Computed values

RPBE gives Nb₄CoGe (#124) (remark: +1.41 eV and +1.16 eV on other faces) a hydrogen adsorption energy minus nitrogen adsorption energy calculated with the RPBE functional of 1.54 eV.